## isolated slab with 8 metal-atom layers built from bulk P21/c ZrO₂ in the (101) orientation, double-sided H₂O adsorption, 3 per side per 42 Å² cell
r2SCAN+rVV10 results
remark: not checked against measurements
mean bond length of H2O bound to 1 cation (at the surface): 2.38 Å
mean Bader charge of H2O bound to 1 cation (at the surface): 0.02 e